Calculated properties

PBEsol on HSE06 geometries gives F_C-C_Si in 4H-silicon carbide in P63mc (4H polytype, charge 0, spin 1/2, on the hexagonal site of Si and the quasi-cubic site of C, about Cs symmetry, nucleus: Si with 4 C at 1.89 to 1.93 Å, 3.02 Å from the atom with the most spin, mean of 2 alike) (remark: the isotropic part lacks core polarization) a ²⁹Si isotropic hf coupling (A_xx + A_yy + A_zz)/3 of -21.5 MHz and a ²⁹Si anisotropic HFCC A_aniso (A∥ = A_iso + 2A_aniso) of -1.46 MHz.